Calculated properties

Within r²SCAN, a neutral Ta vacancy (next to 1 Nb and 7 W) in Ta3NbW8 (P3m1) (36-atom cell, from the pure elements) is found to have a formation enthalpy of 4.05 eV.